DFT (PBEsol) gives Ag3AuCd2O8 in P-1 a hole effective mass mh* harmonically averaged over directions of 3.073 m0.
hybrid DFT (HSE06) predicts that magnesium cadmium zinc sulfide (MgCdZn2S4) in R3m (+1.5% biaxial strain parallel to (0001), zero out-of-plane strain) has a theoretical smallest direct gap of 2.737 eV.
r2SCAN+D3(BJ) predicts that Si2C3 in Imma (+0.8% biaxial strain in the (010) plane) has an a-axis lattice constant of 2.515 Å, a cell parameter along the b axis of 20.02 Å, a length of lattice vector c of 4.402 Å, a crystal density of 2.763 g/cc, a nearest-neighbor distance averaged over all atoms of 1.668 Å and a shortest C nearest-neighbour distance of 1.459 Å.
r2SCAN+rVV10 predicts that eriochalcite (H4CuO2Cl2) has a theoretical band gap Eg of 1.3 eV.
r2SCAN-L predicts that CoAg intermetallic in R-3m ((0001) in-plane biaxial strain of +0.8%) has a theoretical band gap Eg of 0.0 eV.
DFT (PBEsol) gives LiAgWO4 in I-4 an arithmetic mean of the Voigt and Reuss shear moduli of 9.82 GPa, an E_VRH of 27.17 GPa, an elastic constant C11 of 45.72 GPa, an elastic constant C12 of 28.47 GPa and an elastic constant C13 of 40.35 GPa.
DFT (r2SCAN) gives wolframite-type indium orthoniobate (+0.5% axial strain in the [010] direction) a median optical transition energy of 7.477 eV, a total energy per atom referenced to zero strain of 0.163 meV/atom and a uniaxial stress σ (positive in tension) of 0.815 GPa.
HSE06@PBE gives lanthanum aluminum lutetium oxide (La2AlLuO6) in Pm (+1% axial strain in the [001] direction) a theoretical smallest direct gap of 5.168 eV.
DFT (r2SCAN) gives gold copper silicide (Au3Cu4Si) in P4/mmm (under 3 GPa pressure) a density of electronic states g(E) within roughly 0.2 eV on either side of the Fermi level of 0.280 states/eV per atom.
DFT (LDA) gives tantalum titanium tungsten carbide (Ta3TiW2C3) in P3m1 (remark: doubtful: it includes the strain energy of another functional's geometry) a formation energy per atom of -0.5 eV/atom.
DFT (PBEsol) predicts that Zr3Ti3Ga2 intermetallic in P-6m2 (fixed Zr3Ti3Sn2 cell) (remark: doubtful: the average over energy may be far from the value at the Fermi level itself, and can even change the other way) has a density of electronic states g(E) within roughly 0.2 eV on either side of the Fermi level of 0.972 states/eV per atom.
DFT (r2SCAN) gives Hf1 S1 Se1 in P2 (remark: doubtful: it includes the strain energy of another functional's geometry) a formation energy per atom of -1.3 eV/atom.
WC predicts that Hg2 Pb4 Se1 Te5 in P3m1 has a formation energy per atom of -0.1 eV/atom.
r2SCAN+SOC predicts that Y3Zn2Ga in P-3m1 (+0.8% biaxial strain in the (0001) plane) has a density of electronic states g(E) within roughly 0.2 eV on either side of the Fermi level of 0.732 states/eV per atom, a total energy per atom referenced to zero strain of 1.429 meV/atom and a mean in-plane stress σ∥ (positive = tensile) of 1.246 GPa.
PET-MAD-S 1.6 (machine-learned potential) gives magnesium cadmium zinc selenide (MgCdZn3Se5) in Imm2 a bulk modulus of 55 GPa.
PET-OMat-S (machine-learned potential) gives cesium potassium calcium phosphide (CsKCa2P2) in P4mm a formation energy per atom of -0.8 eV/atom.
DFT (PBEsol) predicts that magnesium silver fluoride (Mg2AgF5) in Cmcm ((001) in-plane biaxial strain of +1%) has an average volume per atom of 13 Å³/atom.
TASK predicts that Se2 Sn2 Te5 Zn5 in R3m has a theoretical band gap Eg of 0.0 eV.
evGW0@r2SCAN predicts that MgB2GeO6 in R-3 (+3% shear strain between [1-100] and [0001]) has a theoretical band gap Eg of 7.9 eV.
hybrid DFT (HSE06) predicts that HfSc2Pt2Ag3 intermetallic in Amm2 (under 10 GPa pressure) has a density of electronic states g(E) within roughly 0.2 eV on either side of the Fermi level of 0.402 states/eV per atom.
DFT (LDA) gives Hg2 Mg5 S4 Se3 in R3m a theoretical smallest direct gap of 0.396 eV.
DFT (LDA) predicts that MgSiO3 in P21/c (+2% biaxial strain in the (100) plane) has an average electron effective mass of 0.43 m0.
hybrid DFT (HSE06) gives Cd5 Mg1 S3 Te3 in Cm a mean bond length between the Mg site and its 4 nearest neighbours of 2.610 Å.
DFT (r2SCAN) predicts that Hf8NiCo3 in P4/mmm (+2.25% biaxial strain in the (001) plane, other dimensions held) has a nearest-neighbor distance averaged over all atoms of 2.795 Å, a shortest Hf nearest-neighbour distance of 2.778 Å and a distance from hafnium to the furthest atom in its first coordination sphere of 3.239 Å.